Calculated properties

Crystal & Space group & Case & Theory & Remark & Formation energy E_f [eV] \\
\hline
ordered Ga0.5Al0.5 & Pm & neutral Al-site vacancy (V_Al) (next to 8 Al and 4 Ga), 32-atom simulation cell, Ga-rich chemical potentials & PBEsol & - & 0.48 \\
Al5 As1 In2 Sb6 & P1 & neutral interstitial In (In_i), relative to the pure elements, supercell of 28 atoms & r2SCAN & doubtful: it includes the strain energy of another functional's geometry & 2.69 \\
N2 Si1 Zn1 & P3m1 & neutral interstitial Si (Si_i), relative to the pure elements, supercell of 36 atoms & PBE & - & 3.47 \\
Na2Re2AsP & P4mm & neutral Re vacancy, under +3% of biaxial strain in the (001) plane, 24-atom cell, from the pure elements & PBE & - & -0.28 \\
Si2N2O & Cmc21 & neutral O vacancy, 30-atom cell, from the pure elements & MACE-MPA-0 (machine-learned potential) & - & 6.12 \\
ordered NiAs0.5Sb0.5 & P-6m2 & neutral As antisite on the Ni site (As_Ni), relative to the pure elements, supercell of 32 atoms & PBEsol & doubtful: it includes the strain energy of another functional's geometry & 1.51 \\
GeSi5 & P-1 & neutral Si vacancy (site 5 of 5), 24-atom cell, Si-rich & PBE & doubtful: the cell, or its vacuum, may be too small for this result & 2.84 \\
Al1 B2 N2 P1 & Imm2 & neutral P-site vacancy (V_P), relative to the pure elements, supercell of 30 atoms & PBEsol & - & -0.93 \\
Li2 Y1 & Fd-3m & neutral Li-site vacancy (V_Li), 24-atom simulation cell, Y-rich chemical potentials & LDA & - & 0.99 \\
beta-Si3N4 & P63/m & neutral H interstitial, 28-atom cell, Si-rich & MACE-MPA-0 (machine-learned potential) & - & 0.46 \\
Pd4 S1 & P-42_1c & neutral S-site vacancy (V_S), 40-atom simulation cell, Pd-rich chemical potentials & r2SCAN+rVV10 & doubtful: it includes the strain energy of another functional's geometry & 1.32 \\
ordered SnSSe0.5Te0.5 & P1 & neutral Te-site vacancy (V_Te) (site 1 of 2), relative to the pure elements, supercell of 24 atoms & rVV10 & - & 0.45 \\